- B1-phase ZnO with Al occupying 12.5% of the cation sites and 6.25% of the cation sites vacant for charge compensation, zero stress, one Zn39Al6O48 special quasirandom structure (SQS): r2SCAN+rVV10 mean Bader net atomic charge on zinc 1.34 e, mean Bader net atomic charge on aluminum 2.58 e, mean Bader net atomic charge on oxygen -1.41 e
- single Cr adatom on 1L-WSe2: transition-state theory on HSE06//r2SCAN+rVV10 with r2SCAN+rVV10's prefactor (remark: the same calculation in r2SCAN+rVV10 missed its lab check on barriers; only a scale, as the barrier is under 3 kT) hop frequency per pathway in the easiest direction at 25 °C 3.8e+11 s⁻¹, hop frequency per pathway in the easiest direction at 100 °C 6e+11 s⁻¹, hop frequency per pathway in the easiest direction at 250 °C 1e+12 s⁻¹, hop frequency per pathway in the easiest direction at 400 °C 1.3e+12 s⁻¹
- Mn_2 cluster on the clean TiC(100) surface, lowest total energy among the structures sampled, no cluster-surface reaction: r2SCAN+rVV10 (remark: this method missed its lab check) energy per atom to break the cluster up completely into isolated adatoms on the surface 0.50 eV, ΔE for detaching one adatom to infinite separation on the surface 1.00 eV, mean adsorption energy per atom relative to free atoms (positive = exothermic) 2.48 eV
- elemental silicon (Si), gallium–gold defect pair (GaSi–AuSi), lowest-energy configuration for each charge state: r²SCAN lowest principal value of the defect elastic dipole, q = -1, Fermi energy at the valence-band maximum (expansion positive) -4.8 eV, middle eigenvalue of the elastic dipole tensor, charge state -1, EF at the valence band maximum (positive for lattice expansion) 3.7 eV, largest principal value of the elastic dipole tensor in charge state -1 with the Fermi level at the VBM (positive for lattice expansion) 12.0 eV
- α-cristobalite SiO2(101) with 4.9 single silanols per nm², band of the Si-O stretch of OH bonded to Si (mixed with the motion of the slab's own bonds; bend of CH bonded to two C and Ir; one mode per cell) at the reacting site after the step O-H* + Ir(MeCp)(chd) → O-Ir(chd)* + MeCpH (chd = 1,3-cyclohexadiene), 1.6 nm² cell: GGA-PBEsol (remark: not checked against measurements; the product may have lower forms) IR band intensity per simulation cell (electric field along the surface normal) 12 km/mol
- the aqueous oxidation of the Si-Si bond of SiH(SiH3)2-SiH3 (a cluster model of silicon) by H2O2, 4 further explicit waters, etchant at 1 mol/L, multistep oxidation: ωB97M-V/SMD//B3LYP-D4 (remark: this method missed its lab check; no saddle was found, so a constrained structure stands in for it) electronic energy of transition state 1 (silicon–oxygen bond formation) referenced to the infinitely separated reactants 46.3 kJ mol⁻¹
- amorphous multicomponent oxide with In, Ga and Zn cations in a mole ratio of 1:2:1, O atom (neighbours Ga at 1.85 Å (which has 5 O), Zn at 1.94 Å (4 O), In at 2.27 Å (5 O)), defect-free, melt-quenched sample 6, broadened by 1 eV, energy scale aligned to the experimental peak of ZnO: LAK with a full core hole on r2SCAN geometries (remark: such values missed their lab check; a learned potential made the glass) photon energy at which the O K-edge absorption cross section first reaches 0.25 Mb 531.57 eV, spectral centroid Ec of the oxygen K-edge absorption in the range 528 to 548 eV 538.06 eV, E_peak (O K-edge XAS, peak 1 of 3) 534.0 eV, absorption peak position E_peak at the O K edge (peak 2 of 3) 535.8 eV, hν at O K-edge XAS peak 3 of 3 537.5 eV
- I-covered InP(110) at a coverage of 8.2 I atoms/nm², starting from the clean surface, 1.47 nm² surface cell: r2SCAN+rVV10 (remark: a rebuilt layer, which a real surface needn't reach) pre-modification mean Bader charge of surface In that becomes bonded to 1 added I 0.90 e, average Bader charge on surface In atoms with 1 added I, after surface modification 1.01 e, ⟨d(In–P)⟩ of the intact back bonds before modification for surface In bonded to 1 of the added I atoms 2.538 Å, mean bond distance from surface In carrying 1 added I to its back-bonded P neighbours, intact bonds, after modification 2.557 Å
- cubic ScAl in Pm-3m, Be impurity, rich limits from the elemental reference phases or the onset of spontaneous vacancy formation, neglecting secondary compound phases: optB86b-vdW on r2SCAN geometries (remark: the same calculation in r2SCAN missed its lab check; this route is in doubt) activation energy for Al-vacancy-mediated diffusion at equilibrium under Sc-rich conditions, referenced to the most stable site 3.03 eV, equilibrium Ea for Al-vacancy-assisted diffusion from the ground-state site, Al-rich 4.05 eV
- amorphous multicomponent oxide with In, Ga and Zn cations in a mole ratio of 1:4:1, O atom (neighbours Ga at 1.81 Å (which has 4 O), Ga at 1.90 Å (3 O), Ga at 2.04 Å (5 O); 2.89 Å from the defect) at an O vacancy (charge 0; the missing O was bonded to 1 In and 2 Ga; nearest metals Ga at 1.3 Å, Ga at 1.6 Å, In at 2.2 Å, In at 3.4 Å and Ga at 3.4 Å), 1 eV broadening, energies calibrated against the measured ZnO peak: r2SCAN with a full core hole (remark: not checked against measurements; a learned potential made the glass) oxygen K-edge photoabsorption cross section at peak 1 of 3 1.14 Mb, oxygen K-edge photoabsorption cross section at peak 2 of 3 0.81 Mb, O K-edge XAS peak height (absolute cross section, 3rd of 3 peaks) 0.65 Mb
- polar orthorhombic (Pca21) ZrO2, (101) film at +1% biaxial strain, uniform polarization reversal with oxygen crossing the cation planes, through Pbcm: r²SCAN (remark: the same calculation in r2SCAN+rVV10 missed its lab check; real films switch at far lower fields) homogeneous-switching coercive field from the path's steepest slope, forward 15.8 MV/cm, intrinsic coercive field from max. dE/dP along the path, backward switching 15.8 MV/cm
- (CH3)3CNH2 on EtCp-precovered Mo(110) (2.3 EtCp/nm²), surface cell area 1.75 nm²: RPBE//rev-vdW-DF2 (remark: the same calculation in rev-vdW-DF2 missed its lab check on clean surfaces; the clean surface's cell may differ in width) change in adsorption energy relative to the clean surface (positive = weaker binding) 0.92 eV
- a-Ga-Zn-O (cation ratio Ga:Zn = 2:1), Ga atom (bonded to 4 O; 3.82 Å from the defect) at an O vacancy (charge +2; the missing O was bonded to 2 Ga and 1 Zn; nearest metals Zn at 2.2 Å, Ga at 2.7 Å, Ga at 3.3 Å, Ga at 3.5 Å and Zn at 3.5 Å): LAK on r2SCAN geometries (remark: such values missed their lab check; a learned potential made the glass) C_Q(⁷¹Ga) -10.7 MHz
- reaction Ru(acac)2(CO)2(g) + 4 Al(CH3)2Cl(g) + 2 H2(g) → RuAl2(s) + 2 Al(CH3)Cl2(g) + CH3CCC(CH3)O(g) + CH3CHO(g) + CH3CCH(g) + 2 CO(g) + 6 CH3(g) + 2 H2O(g), acac: acetylacetonate: ωB97M(2) with measured sublimation enthalpies and rev-vdW-DF2's formation energy of the solid (remark: the same calculation in ωB97M-V missed its lab check) enthalpy change of the reaction at 298 K 13.87 eV
- F⁻ production by DEA to gas-phase WF4Cl2 with WF3Cl2 as the neutral fragment: CCSD(T)//ωB97X-D3(BJ) (remark: not checked against measurements; some of this molecule's thresholds have a large triples correction) 0 K thermochemical threshold energy 1.00 eV
- beta-gallium sesquioxide in C2/m, gallium-site potassium (KGa), gallium site having 6 oxygen neighbours, mean distance 2.00 Å, excess of spin-up over spin-down worth 1 μB at charge -1 and 0 μB at charge -2: HSE (remark: one charge is never the lowest (negative U); such energies were too low in their lab check) vertical emission energy for recombination of a conduction band electron with the defect in charge state -1 1.31 eV, vertical absorption energy for exciting an electron from the defect at charge -2 to the conduction band 3.61 eV
- the aqueous oxidation of the Ge-Ge bond of GeH2(GeH3)-GeH3 (a cluster model of germanium) by H2O2, 2 further explicit waters, etchant at 1 mol/L, one-step oxidation: LC-ωPBE-D3(BJ)/SMD//B3LYP-D4 (remark: this method missed its lab check; ωB97M-V's barriers for Ge and SiGe are far above those from measured etch rates) free energy of activation ΔG_act (25 °C, max. rise from reactants or any prior minimum) 189.7 kJ mol⁻¹, lg(k/s⁻¹) per bond from Eyring theory at 25 °C and c(etchant) = 1 mol/L -20.4
- 4H-carborundum, fluorine–carbon defect pair (FC–CSi), hk configuration, Si(h) and C(k) sites, total magnetic moment 1 μ_B for q = 0 and 0 μ_B for q = -1: HSE06 + one-dimensional multiphonon theory (remark: such values missed their lab check badly, and real capture can be far faster) electron capture cross section by direct multiphonon emission at 300 K for the defect in charge state 0 1.5e-14 cm², electron capture cross section by direct multiphonon emission at 150 K for the defect in charge state 0 2.2e-14 cm², electron capture cross section by direct multiphonon emission at 450 K for the defect in charge state 0 1.1e-14 cm², nonradiative electron capture coefficient at 300 K, direct multiphonon emission, for a center initially in charge state 0 2.9e-07 cm³/s, thermal activation energy of σn near 300 K, electron capture at q = 0 -0.02 eV
- a-In-Ga-O (cation ratio In:Ga = 1:5), Ga atom (with a share of the trapped electrons; neighbours O at 1.88, 1.91 and 1.93 Å; nearest metal In at 2.63 Å; 2.63 Å from the defect) at interstitial H (charge -1; as a hydroxyl; nearest metals Ga at 2.5 Å, Ga at 2.5 Å, Ga at 2.6 Å, Ga at 2.6 Å and Ga at 2.9 Å): r2SCAN ΔSCF (remark: not checked against measurements; a learned potential made the glass; metals trap two of the electrons, and in HSE06 such forms are almost never as stable as charge +1; includes a lasting rearrangement of the glass; without the cell's charged background, about 0.2 eV higher per unit of positive charge) ΔBE(Ga 2p) relative to the Ga mean in the defect-free film -0.41 eV
- initially bare α-Al2O3(0001), after replacing 5.1 O per nm² by 2 Cl each, reaction O(surface) + 2 HCl(g) → 2 Cl(surface) + H2O(g), 1.37 nm² cell: HSE06//r2SCAN+rVV10 (remark: not checked against measurements; a rebuilt layer, which a real surface needn't reach) mean energy of reaction for raising the coverage from 2.9 per nm² to this value 0.39 eV
- hexagonal osmium (Os) in P6_3/mmc, iridium diffusion via vacancies, on the Os sublattice, in a pair with one Os vacancy: optB86b-vdW on r2SCAN geometries (remark: not checked against measurements) Em in the (001) plane 3.11 eV, upper bound on the migration barrier for three-dimensional diffusion 3.27 eV, E_saddle,max (solute hops) − E_min (solute–vacancy pair) 2.89 eV, binding energy of the solute–vacancy pair (positive values mean binding) 0.18 eV
- β-trisilicon tetranitride in P6_3/m, iron interstitial defect (Fe_{i}), neutral defect with 2 unpaired electrons, directionally averaged: HSE06 (partly with r2SCAN force constants) + T-matrix and Boltzmann transport (remark: the same calculation in r2SCAN missed its lab check; leaves out scattering by the defect's spin or reorientation; may not be converged in the phonon mesh; this method makes the pure crystal's conductivity far too high; a defect's relative effect may be much too large) defect concentration for a 10% reduction in lattice thermal conductivity at 300 K 7.2e+18 per cm³, defect concentration for a 50% reduction in lattice thermal conductivity at 300 K 1.6e+20 per cm³
- clean C54-TiSi2(001) slab, F atom (bonded to Ti of the surface) of reacted SiMe3F (split into C3H9Si (on Si and Ti) and F (on Ti)), θ = 0.64 nm⁻²: r2SCAN+rVV10 (remark: the thin slab distorts; the surface is metastable, as it has a lower form; other products may be lower) F–Ti bond length to the surface 1.81 Å, perpendicular height above the outermost heavy atom of the adsorbate-free substrate 1.9 Å
- rhenium cluster (n = 5) on a monolayer MoSe2 support, lowest-energy 2D structure, lying flat: r2SCAN+rVV10 smallest Re-Re separation within the cluster 2.22 Å, shortest distance to a surface Se atom 2.40 Å, Bader net charge on the supported cluster (positive = electron-deficient) 0.76 e, cluster net spin magnetic moment from Hirshfeld analysis 1.3 μB, cluster/support interaction energy with the isolated cluster kept at its adsorbed geometry (positive for attraction) 4.34 eV